{"formula": "Pd7Al3", "sg": "C2/m", "xc": "vdW-DF-cx", "remark": "doubtful: it includes the strain energy of another functional's geometry", "formation enthalpy [eV atom⁻¹]": -0.7}
{"formula": "Ti8FeCo3In4", "sg": "P1", "case": "at 8 GPa", "xc": "r²SCAN", "density of electronic states g(E) within roughly 0.4 eV on either side of the Fermi level [states/eV per atom]": 0.812}
{"formula": "CdIrLi2", "sg": "I4/mmm", "xc": "r²SCAN", "mass per unit volume [g/cm^3]": 9.042, "lattice constant a [Å]": 3.940, "mean distance d_avg of the 12 nearest atoms from the Cd site [Å]": 2.746}
{"formula": "Ta2Ir5Co", "sg": "Amm2", "xc": "HSE", "density of electronic states g(E) within roughly 0.2 eV on either side of the Fermi level [states/eV per atom]": 0.265}
{"formula": "carbon dioxide-III", "xc": "r²SCAN+rVV10", "computed lowest direct band-gap energy E_dir [eV]": 7.800}
{"formula": "KMn2F7", "sg": "Cmmm", "xc": "PET-OMat-S (machine-learned potential)", "remark": "without LO-TO splitting", "highest Γ-point phonon frequency [cm-1]": 558}
{"formula": "CsScMnI6", "sg": "P312", "xc": "LDA", "largest on-site spin moment [μ_B]": 4.214}
{"formula": "güggenite (MgCu2O3)", "case": "-0.5% uniaxial strain along [100]", "xc": "r²SCAN", "remark": "doubtful: the average over energy may be far from the value at the Fermi level itself, and can even change the other way", "density of electronic states g(E) within roughly 0.4 eV on either side of the Fermi level [states/eV per atom]": 0.349}
{"formula": "chromium disilicide (CrSi2)", "sg": "Fddd", "case": "+3.38% shear strain between [010] and [100]", "xc": "SevenNet-0 (machine-learned potential)", "strain energy Es [meV/atom]": 3.178, "σ_shear [GPa]": 2.497}
{"formula": "TaMo8", "sg": "I4/mmm", "case": "+1.5% biaxial strain in the (100) plane", "xc": "SevenNet-0 (machine-learned potential)", "strain energy Es [meV/atom]": 4.837, "average in-plane normal stress (+ tensile, − compressive) [GPa]": 3.185}
{"formula": "zinc diiodide (ZnI2)", "case": "two-dimensional (2D) nanosheet", "xc": "r²SCAN", "reciprocal of the direction-averaged inverse hole effective mass [mₑ]": 0.468}
{"formula": "La2PdZnAs2O2", "sg": "P-4m2", "xc": "LAK", "density of electronic states g(E) within roughly 0.2 eV on either side of the Fermi level [states/eV per atom]": 0.438}